First-principles data

optB88-vdW gives a neutral missing In atom (site 1 of 3) in In5Sn2 (space group C2/m) (28-atom supercell, In-rich conditions) (remark: doubtful: it includes the strain energy of another functional's geometry) a formation energy of 0.09 eV.
r2SCAN+SOC predicts that Sc substituting for Hf in HfCoSi (space group Pnma) (1 in 8) (remark: doubtful: it includes the strain energy of another functional's geometry) has a substitution energy of 0.12 eV.
TASK gives MoS5SeTa2 (space group Cm) a density of states within about 0.4 eV of the Fermi level of 0.519 states/eV per atom.
r2SCAN+rVV10 gives the (010) CaGePd surface (space group P21/c) (11.4 Å slab) a computed band gap of 0.00 eV.
DFT (r2SCAN) gives Br incorporated on the I sublattice (site 1 of 4) in FeI4Rb2 (space group P21) (1 in every 16 substituted) a net spin moment of the cell of 16 μB and a largest spin moment on one atom of 3.512 μB.
DFT (PBEsol) predicts that the (010) FrO4Rb surface (space group C2/m) (4.3 Å slab) has a surface energy of 0.22 J/m².
BEEF-vdW gives the (110) AuLa3Rh surface (space group Cmcm) (11.7 Å slab) a computed band gap of 0.00 eV.
mBEEF predicts that AlCoTi (space group Cmcm) (remark: doubtful: it includes the strain energy of another functional's geometry) has a formation energy of -0.51 eV per atom.
hybrid DFT (HSE06) gives Al4IrPt3Sr2 (space group C222) a density of states within about 0.4 eV of the Fermi level of 0.352 states/eV per atom.
r2SCAN+SOC predicts that AgAs2LiRa (space group I-4m2) has a formation energy of -0.76 eV per atom.
sX-LDA predicts that neutral O in an interstitial position in Al4As3GaSb2 (space group I-4m2) (30-atom supercell) has a computed widest gap near the Fermi level of 1.045 eV and a computed gap between filled and empty levels of 1.045 eV.
DFT (PBEsol) predicts that Ce incorporated on the Zr sublattice in AlB2-type zirconium boride (space group P6/mmm) (1 in every 8 substituted) has a density of states within about 0.4 eV of the Fermi level of 0.280 states/eV per atom.
rSCAN predicts that the (001) MoSi2-type Al2Os surface (12.4 Å slab) has a surface energy of 2.11 J/m².
DFT (r2SCAN) predicts that NbMoF6 (space group P4/mmm) has a largest spin moment on one atom of 2.452 μB.
vdW-DF-C09 predicts that the (010) surface of LiC2HO2 (space group P-1) (9.4 Å film) has a computed band gap of 2.94 eV.
hybrid DFT (HSE06) predicts that a neutral B-on-Ge antisite defect in BCo6Ge2 (space group P-62m) (supercell size: 27 atoms, reference: pure elements) (remark: doubtful: it includes the strain energy of another functional's geometry) has a formation energy of -0.48 eV.
HSE12s gives Cs2I3K (space group P-3m1) a computed band gap of 4.81 eV.
DFT (r2SCAN) gives a neutral Sb-on-As antisite (site 3 of 7) in Ga7AlAs7Sb (space group R3m) (48-atom cell) a mean outward shift of the defect site's first shell of neighbours of 0.138 Å and a largest shift of a host atom of 0.142 Å.
r2SCAN+SOC gives SrIn5 (space group P6/mmm) a volume of 27.7 Å³ per atom.
DFT (LDA) gives a sheet of RhTeBr (space group P3m1) (2 layers) a computed band gap of 0.55 eV.
DFT (LDA) gives O substituting for N (next to 3 Sc and 3 Ti) in Sc3Ti5N8 (space group R-3m) (6.25% O) a density of states within about 0.4 eV of the Fermi level of 0.374 states/eV per atom.
OFR2 predicts that a neutral La interstitial in La2SnZn5 (space group P21/m) (32-atom supercell) has a density of states within about 0.4 eV of the Fermi level of 0.453 states/eV per atom.
MEAM (force field) gives Co2Fe3Mn (space group P-3m1) a transverse speed of sound in a polycrystal of 3.019 km/s and an elastic Debye temperature of 444.0 K.
DFT (r2SCAN) predicts that P incorporated on the Ru sublattice in Al2Ru (space group Fddd) (1 in every 8 substituted) has a substitution energy of 4.65 eV.
r2SCAN+rVV10 predicts that a neutral Re-on-S antisite defect (site 2 of 4) in Nb2ReS8Ta (space group Imm2) (supercell size: 24 atoms, reference: pure elements) has a formation energy of 4.68 eV.
DFT (r2SCAN) gives a neutral missing Ga atom (10-fold site) in Fe2Ga9La (space group P6/mmm) (supercell size: 24 atoms, reference: pure elements) a formation energy of 1.51 eV.
DFT (r2SCAN) predicts that the (100) Ba3Sn2 surface (space group P43212) (13.1 Å slab) has a surface energy of 0.60 J/m².
DFT (r2SCAN) gives Ag2SSiTe2 (space group Cmc21) a formation energy of -0.18 eV per atom.
HISS gives Sb incorporated on the P sublattice in FeO5PZn (space group P-1) (1 in every 4 substituted) (remark: doubtful) a computed widest gap near the Fermi level of 4.508 eV.
DFT (r2SCAN) gives Sn incorporated on the Tl sublattice in TlY3 (space group R-3m) (doped at 1 in 9, biaxially strained by +0.75% in the (111) plane) a density of states within about 0.4 eV of the Fermi level of 1.243 states/eV per atom.
r2SCAN+D3(BJ) gives Au substituting for Pt in 1T-PtSe2 (space group P-3m1) (1 in 9) a density of states within about 0.4 eV of the Fermi level of 0.291 states/eV per atom.
TASK gives S3Se3TiZr2 (space group R3) an onset of strong absorption (10 per μm) of 1.590 eV, a reflectance at 589 nm of 38.66 %, a refractive index at 589 nm of 3.910, an extinction coefficient at 589 nm of 1.178, a refractive index at 193 nm of 2.000 and an extinction coefficient at 193 nm of 1.608.